Simulation summary

compound  space group  functional  volume [Å³ per atom]
Li2Ag4Ca3Mg3F18  P4/mmm, #123  r2SCAN+rVV10  12.0